Simulation summary

formula & case & method & remark & result \\
\hline
O-site C near the a-HfO$_{2}$/a-InGa$_{3}$Zn$_{2}$O$_{8}$ interface & at a depth of 0.1 Å in amorphous HfO$_{2}$ from interface 1 & TASK & one site in one model; one charge is only metastable; includes a wider rearrangement of the stack; its depth differs with its charge; the same calculation in HSE06 missed its lab check & E$_{t}$ − E$_{v}$ (+4/+3), a-InGa$_{3}$Zn$_{2}$O$_{8}$ 3.36 eV; E$_{t}$ − E$_{v}$ (+2/+1), a-InGa$_{3}$Zn$_{2}$O$_{8}$ 3.30 eV; E$_{t}$ − E$_{v}$ (+2/-2), a-InGa$_{3}$Zn$_{2}$O$_{8}$ 2.88 eV \\
hydroxylated monoclinic HfO2(-111), with 2.3 terminal OH and 2.3 bridging OH per nm², then modified (added HF: 0.8 per nm²) & recoil ejection of F from the surface, kick along the outward normal to the F atom, which has 1 F-Hf bond to the surface and lies 0.16 Å below the highest atom, 1.31 nm² cell at 0 K & RPBE on r²SCAN geometries & not checked against measurements & unrelaxed removal energy of neutral F (all atoms fixed) 6.84 eV \\